DFT results

| Compound | Space group | Functional | Computed E_gap [eV] |
|---|---|---|---|
| Cu2 Se4 Si1 Sr1 | P2_12_12, #18 | r2SCANh | 1.96 |